wurtzite AlSb in #186, +1.2% biaxial strain in the (11-20) plane; HSE06@PBE; theoretical band gap 1.5 eV [experiment: unstrained AlSb (zincblende, F-43m): band gap 1.63 eV]
ordered In₀.₁₂₅Ga₀.₆₂₅Sc₀.₂₅N in #111, -1% uniaxial strain along [001]; DFT-PBEsol; energy relative to the unstrained cell 0.455 meV/atom; uniaxial stress, positive in tension -1.143 GPa
ordered Cd₀.₇₅Zn₀.₂₅Te in #215; SevenNet-0 (machine-learned potential); volume 35 Å³ per atom
Fe2CoGa in P4/mmm; DFT-PBE; density of states within about 0.2 eV of the Fermi level 0.735 states/eV per atom; mean Fermi velocity 2.315 10⁵ m/s; spin polarisation near the Fermi level -75.02 %; shear modulus (Hill average) 63.17 GPa; Young's modulus (Hill average) 169.4 GPa; elastic constant C11 212.5 GPa
Li₂PdAu in #225; rVV10; density of states within about 0.2 eV of the Fermi level 0.252 states/eV per atom; mean Fermi velocity 9.644 10⁵ m/s; shear modulus (Hill average) 14.91 GPa; Young's modulus (Hill average) 41.73 GPa; elastic constant C11 71.45 GPa; elastic constant C12 68.06 GPa
ScInAlGaO₆ in #146; hybrid DFT (HSE06); theoretical band gap 4.8 eV
InAl3B2N6 in P3m1; SCAN; theoretical band gap 1.3 eV
RuNi3Si8 in Cmmm; DFT (LDA); density of states within about 0.4 eV of the Fermi level 0.238 states/eV per atom
HgCd3S4 in Cm; DFT-PBE; energy of formation -0.5 eV per atom
GeSb2SeTe3, sheet, +1.2% biaxial strain in its plane; RPBE (remark: doubtful); electron affinity 4.8 eV
Ga₆N₅P in #8, +4.5% uniaxial strain along [010]; DFT (r2SCAN); volume 13 Å³ per atom
BaSnS₂ in #14, +2% uniaxial strain along [010]; HSE06@PBE; theoretical smallest direct gap 2.297 eV [experiment: unstrained BaSnS2 (monoclinic, P21/c): band gap 2.4 eV]